Calculated properties

The Si–Si complex (Si_N–Si_N) in β-silicon nitride (charge -1, spin 1/2, on the N site with 3 Si at a mean 1.73 Å and the N site with 3 Si at a mean 1.73 Å, about C1 symmetry, nucleus: Si with 4 N at 1.70 to 1.77 Å, 2.99 Å from the atom with the most spin) was studied in DD-PBE0 on HSE06 geometries (remark: this charge is never the stable one), where its net spin within the atom's Voronoi cell equals 0.018 electrons.
the gas-phase abstraction Co(EtCp)2 + H → Co(cyclo[C(CHCH3)CHCHCHCH])(EtCp) + H2 was studied in PBE0-D3(BJ)//ωB97X-D3(BJ) (remark: the same calculation in ωB97M-V missed its lab check on transition metals' reaction enthalpies), where its ΔH_rxn at 298 K equals -74.0 kJ mol⁻¹.
Within PBEsol on HSE06 geometries, the C–Y complex (C_O–Y_Hf) in o-hafnium oxide [Pca2₁] (charge 0, spin 1/2, on the O site with 4 Hf at a mean 2.18 Å, about C1 symmetry, nucleus: O with 2 Hf at 1.99 to 2.11 Å and 1 Y at 2.26 Å, 2.62 Å from the atom with the most spin) (remark: the electron may be partly the host's own) is found to have an isotropic hyperfine parameter a for ¹⁷O of -15.3 MHz, an anisotropic ¹⁷O hyperfine coupling constant b (A∥ = a + 2b) of -5.88 MHz, an electric quadrupole interaction constant eQV_zz/h of O-17 of 1.03 MHz and a net spin within the atom's Voronoi cell of 0.042 electrons.
Within r²SCAN+rVV10 with HSE06 band edges, interstitial Co in 2H-MoSe2 [P63/mmc] (with the pure elements as reservoirs) (remark: a lower state may be missing; not checked against measurements) is found to have a formation energy (EF = Eg/2) of 1.71 eV and an equilibrium charge state for a mid-gap Fermi level of 1 e.